Simulation summary

Calculations on Hf in place of one W atom 3.1 Å below the W(100) surface with rev-vdW-DF2 yield a vertical position of Hf above the clean surface's outermost atoms of -3.04 Å, a shift of Hf from its lattice site of 0.03 Å, a shortest Hf–W distance of 2.77 Å, a net Bader charge of Hf of 1.14 e and a maximum displacement of the host atoms of 0.06 Å.

Calculations on the Hf_Pt defect 2.3 Å below the Pt(111) surface with rev-vdW-DF2 yield a vertical position of Hf above the clean surface's outermost atoms of -2.16 Å, a shift of Hf from its lattice site of 0.15 Å, a shortest Hf–Pt distance of 2.75 Å, a net Bader charge of Hf of 1.83 e and a maximum displacement of the host atoms of 0.07 Å.

With rev-vdW-DF2, we obtain for the Hf_Ir defect 3.8 Å below the Ir(100) surface (remark: the real surface reconstructs, unlike this one) a vertical position of Hf above the clean surface's outermost atoms of -3.76 Å, a shift of Hf from its lattice site of 0.01 Å, a shortest Hf–Ir distance of 2.74 Å, a net Bader charge of Hf of 1.62 e and a maximum displacement of the host atoms of 0.08 Å.

With rev-vdW-DF2, we obtain for Hf_Al in Al₃Ta(110) (Al termination, depth 5.3 Å) a vertical position of Hf above the clean surface's outermost atoms of -5.27 Å, a shift of Hf from its lattice site of 0.07 Å, a shortest Hf–Al distance of 2.78 Å, a shortest Hf–Ta distance of 2.87 Å, a net Bader charge of Hf of 0.79 e and a maximum displacement of the host atoms of 0.15 Å.